Formula, Method, Result
I-43d Sc4C3(110) on F-43m SiC(110), r2SCAN+rVV10, work of separation 3.31 J/m²; shortest distance across 1.78 Å; interface dipole -2.24 eV
hexagonal AgCoO₂ (10-10) on a cubic SiGe (110) substrate, r2SCAN+rVV10, work of separation 1.79 J/m²; shortest distance across 1.70 Å; interface dipole 0.175 eV
Nb(110) on CaTiO3(001) (orthorhombic perovskite structure), r2SCAN+rVV10 with HSE06 band edges, electron barrier 0.0105 eV
Pt on GaSb (110), r2SCAN, interface energy -1.54 J/m²
cubic InP (110)/tetragonal Ba₂HfS₄ (001) interface, r2SCAN+rVV10 with HSE06 band edges, valence offset (film less substrate) 0.807 eV; conduction offset (film less substrate) 0.566 eV
tetragonal RbAgO (100) on a tetragonal CuInS₂ (103) substrate, r2SCAN+rVV10, work of separation 0.878 J/m²; shortest distance across 2.04 Å; interface dipole -2.81 eV
YOBr/WTeS van der Waals heterostructure, r2SCAN+rVV10, binding energy 13.5 meV/Å²; spacing 3.45 Å; interface dipole -0.0817 eV
B3 AlSb (110) on a hexagonal LiO (11-20) substrate, r2SCAN+rVV10, work of separation 1.62 J/m²; shortest distance across 1.71 Å; interface dipole 1.84 eV